monoclinic HfO2(010) between TiN(001) electrodes with 3.7 more O per nm², added Nb atom (bonded to 6 O at 1.80 to 2.21 Å; 2.9 Å into the monoclinic HfO2(010) from the electrode's outer plane) at Nb on Hf's site (2.9 Å into the monoclinic HfO2(010) from the electrode's outer plane) in a stack by r²SCAN ΔSCF (remark: atoms' shifts narrowly missed their lab check; one small model of the interface; a final state screened by an electron from the metal, up to 1 eV under the poorly screened one; the oxide's binding energies are probably too high) -> Nb 3d binding-energy shift from gaseous NbF5 (Fermi-level reference for the solid, vacuum-level reference for the gas) -11.22 eV